Calculated properties

Formula; Symmetry; Theory; Result
cubic CuIrTiHf; F-43m, #216; r²SCAN; computed band gap 0.00 eV
Zr2TiRh3; Immm; r²SCAN; volume per atom 17.0 Å3/atom
rhombohedral Sc₂PTe; R3m, #160; r²SCAN; "main component V_zz of the EFG tensor at P 0.17 ×10²¹ V/m²; asymmetry parameter of the electric field gradient at P 0.00; main component V_zz of the EFG tensor at Te 5.83 ×10²¹ V/m²; asymmetry parameter of the electric field gradient at Te 0.00"
Sr2Pt2Ge; C2/c; r²SCAN; "real permittivity ε′ at 633 nm 2.2; optical dielectric constant (imaginary part, 633 nm) 16"